First-principles data

r2SCAN molecular dynamics run on amorphous HfO2 slab, bare before O was replaced by 2 Cl at 0.8 per nm², recoil ejection of HfCl from the surface, kick along the outward normal to the group HfCl as a whole with ligands that it shared with its neighbours, which has 5 Hf-O and 1 Cl-Hf bonds to the surface and whose Hf lies 1.50 Å below the highest atom, 1.19 nm² cell at 0 K, one trajectory after a recoil of 20.46 eV, the departing fragment being the kicked atoms with any ligands that hung on them, less any that have broken away (remark: a learned potential made the glass) finished: upward displacement of the departing fragment at t = 13.7 fs = 0.58 Å, upward displacement of the departing fragment at t = 25.08 fs = 1.02 Å, upward displacement of the departing fragment at t = 39.47 fs = 1.54 Å, upward displacement of the departing fragment at t = 53.89 fs = 2.02 Å, upward displacement of the departing fragment at t = 69.73 fs = 2.52 Å, upward displacement of the departing fragment at t = 89.2 fs = 3.05 Å